Computed values

Hf2CuGe2 in C2/m, (001) surface by the study of adsorption in HSE06+D4 (starting from r2SCAN's structures) -> adsorption energy of hydrogen from HSE06 with the D4 dispersion correction -0.616 eV
BiCuP2Se6 in R-3, (0001) surface by the study of adsorption in HSE06+D4 (starting from r2SCAN+rVV10's structures) -> adsorption energy of hydrogen from HSE06 with the D4 dispersion correction 1.16 eV
HfCuGeAs in P4/nmm, (112) surface by the study of adsorption in HSE06+D4 (starting from r2SCAN's structures) -> adsorption energy of hydrogen from HSE06 with the D4 dispersion correction -0.75 eV